{"compound": "adsorbate-free Ni(111)", "system": "surface Ni atom (bonded to 9 Ni, and to N of the adsorbate; 0.1 Å above the adsorbate-free surface's top heavy atom; one of 4 alike) beside the adsorbed product of the step N2H4 → NH2* + NH2* (N2H4 dissociates at its N-N bond), surface coverage 1.20 nm⁻²", "method": "PBEsol ΔSCF on r2SCAN+rVV10 geometries", "remark": "its calibration, in a metal, may not carry over; the product may have lower forms; about the mean of a spin-split line", "Ni 2p3/2 binding energy (referenced to the Fermi level, calibrated to one measured line) [eV]": 852.19}